Computed values

formula	space group	theory	DOS at E_F [per eV per atom]
BaLiTl4	Cmcm	DFT (r2SCAN)	0.45
Sc2Fe3Ge	P63/mmc	DFT (r2SCAN)	0.18
Pd2Se6V	C2/m	r2SCAN+rVV10	0.37
Ga4IrY	Cmcm	DFT (r2SCAN)	0.27
CCaMo2Si2	P4/mmm	DFT (r2SCAN)	0.43
CNTiZr	R3m	DFT (r2SCAN)	0.30
AuPd3Ti	P-1	DFT (r2SCAN)	0.44
AlInOY4	Cmcm	DFT (r2SCAN)	0.24
Cr2TiSe6	C2/m	r2SCAN+rVV10	0.43
Pd14AgSn	P4/mmm	DFT (r2SCAN)	1.24
CuFe3Hf4	P4/mmm	DFT (r2SCAN)	0.55
HfMn2W	Fm-3m	DFT (r2SCAN)	0.27
Fe4ZnZr5	P4/mmm	DFT (r2SCAN)	0.57
C2TaV2	R-3m	DFT (r2SCAN)	0.49
AlB6Nb2	P6/mmm	DFT (r2SCAN)	0.28
Ga4YZr2	I4/mmm	DFT (r2SCAN)	0.72